Computed values

Task: estimate the r2SCAN result for TlBa₄Bi₃O₁₂ (No. 12).
Answer: average Bader volume per Tl atom 15.0 Å3, average Bader volume per Ba atom 23.7 Å3, average Bader volume per Bi atom 13.6 Å3 and average Bader volume per O atom 14.5 Å3

Q: What does r²SCAN+U give for ZnNiGeO₄ (No. 91)?
A: The Zn 3d PDOS per atom integrated over occupied states is 9.9, the barycentre of the filled part of the Zn 3d band referenced to the valence band edge Ev is -4.69 eV, the Ni 3d PDOS per atom integrated over occupied states is 8.2, the barycentre of the filled part of the Ni 3d band referenced to the valence band edge Ev is -2.31 eV, the Ge 4s PDOS per atom integrated over occupied states is 0.6 and the barycentre of the filled part of the Ge 4s band referenced to the valence band edge Ev is -8.11 eV.

Q: What does r2SCAN give for Ti2Ir2Sn (P4/mbm)?
A: The plasma energy ħω_p is 2.44 eV, the rms Fermi velocity ⟨v_F²⟩^(1/2) is 4.72 ×10⁵ m/s, the bulk resistivity × electron mean free path is 41.8 ×10⁻¹⁶ Ω m², the lowest Drude plasma frequency is 2.28 eV, the ωp,max is 2.51 eV and the electrical resistivity times electron mean free path (ρ·λ) for transport along the best axis is 41.2 ×10⁻¹⁶ Ω m².

Q: What does r2SCAN give for Sc₂Mn (No. 139)?
A: The saturation magnetization is 0.40 T and the degree of spin polarisation at the Fermi energy is -37 %.

Q: What does r²SCAN+rVV10 give for KCe2AgSe4 (Cmcm)?
A: The K-site Vzz is 0.56 ×10²¹ V/m², the ηQ(K) is 0.89, the absolute value of the nuclear quadrupole coupling constant of potassium is 0.820 MHz, the highest nuclear quadrupole resonance frequency of potassium is 0.461 MHz, the Ag-site Vzz is 3.31 ×10²¹ V/m² and the ηQ(Ag) is 0.91.

Q: What does r²SCAN+rVV10 give for K₂CuAuI₆ (No. 139)?
A: The absolute value of the nuclear quadrupole coupling constant of copper is 28.8 MHz and the highest nuclear quadrupole resonance frequency of copper is 14.4 MHz.

Task: estimate the r²SCAN+rVV10 shifted to the HSE06 gap result for ErSeI (No. 59).
Answer: index of refraction along a at a wavelength of 589 nm 2.46, refractive index for 589 nm light polarised parallel to the b-axis 2.47 and index of refraction for c-polarized light (589 nm) 2.33

Task: estimate the r2SCAN result for NbV2Ir3 (P4/mmm).
Answer: L* value 82, a* coordinate in CIELAB color space -1, CIELAB b* -1 and CIELAB chroma 1